First-principles data

HSE06 hybrid DFT predicts that tetragonal Mg2Zn3S5 (I-4m2, No. 119) has a volume of 21.0 Å³ per atom.
DFT (PBEsol) predicts that ScNbO4 (Cmmm) (-0.8% uniaxial strain along [100]) has a longest distance from O to its first shell of neighbours of 2.139 Å and a mean transverse strain of 0.124 %.
r2SCAN meta-GGA gives tetragonal UCr4C4 (I4/m, No. 87) a volume of 10.5 Å³ per atom.
HSE06+D3(BJ) predicts that rhombohedral Nb2CSe2 (R-3m, No. 166) (initial space group R-3m) has a lowest optical phonon at the zone centre (negative if imaginary) of 118.2 cm⁻¹.
r2SCAN meta-GGA predicts that tetragonal Ta4FeCu3 (P4/mmm, No. 123) has a bulk modulus of 201 GPa.
HSE06 hybrid DFT gives cubic NbLi7 (Fm-3m, No. 225) a computed band gap of 0.00 eV.
SevenNet-l3i5 (machine-learned potential) predicts that tetragonal Ag4SnSb (P4mm, No. 99) has a volume of 21.5 Å³ per atom.
SOGGA predicts that monoclinic tantalum diarsenide (C2/m, No. 12) ([010] axis strained uniaxially by +1.5%) has an energy relative to the unstrained cell of 2.443 meV/atom and a uniaxial stress, positive in tension of 3.032 GPa.
PBEsol+DMFT predicts that rhombohedral double perovskite La2MnNiO6 has a largest lasting moment of a d shell in the paramagnet of 2.967 μB and a largest instantaneous moment of a d shell of 3.156 μB.
HSE06 hybrid DFT gives W2TiMoS8 (P3m1) a computed band gap of 0.00 eV.
r2SCAN+D3(BJ) predicts that hexagonal Bi2Ge3O9 (P63/m, No. 176) (-2.4% isotropic strain within the (11-20) plane) has a hole mass (harmonic mean over directions) of 1.263 m_e, an energy relative to the unstrained cell of 7.910 meV/atom and a mean in-plane stress, positive in tension of -3.435 GPa.
DFT (PBEsol) gives Ti5Co2 (C2/c) (at 10 GPa) a volume of 13.8 Å³ per atom.
optB88-vdW gives bromoform (CHBr3) (P63, No. 173) (at 3 GPa) a computed smallest direct gap of 3.547 eV.
HSE06 hybrid DFT gives tetragonal pentaniobium trisilicide (I4/mcm, No. 140) (+3% [100] uniaxial strain, lateral dimensions fixed) a density of states within about 0.4 eV of the Fermi level of 0.339 states/eV per atom, an energy relative to the unstrained cell of 17.52 meV/atom and a uniaxial stress, positive in tension of 11.34 GPa.
r2SCAN meta-GGA gives Ca3Ir2O6 (R-3c) (on the lattice of Ca3Co2O6) a net magnetic moment of 0.00 μB per atom.
DFT (PBEsol) predicts that rhombohedral TiNb2MoO6 (R3, No. 146) has a density of 6.473 g/cm³, a mean distance to the nearest neighbour of 2.033 Å, a lattice constant a of 4.913 Å, a lattice constant c of 15.67 Å and a mean distance from the Nb site to its 6 nearest neighbours of 2.095 Å.